Formula & Space group & Case & Method & Remark & Ir–Ge stretching force constant for the nearest Ge atom [eV/Å²] & Ir–Ge stretching force constant for the 2nd to 4th nearest Ge atoms [eV/Å²] \\
\hline
diamond-cubic germanium & Fd-3m & substitutional iridium dopant (Ir$_{\mathrm{Ge}}$), uncharged, spin magnetic moment 1 μ$_B$ & PBEsol & from a small supercell, whose images affect the defect strongly; the host's gap nearly or wholly closes in this functional; sensitive to a small gap between the defect's levels & 11.0 & 10.1 \\